Calculated properties

Within DFT (r2SCAN), the point defect La(Ga) in monoclinic gallia (uncharged, at the octahedral gallium position) is found to have an off-center displacement of La of 0.30 angstrom.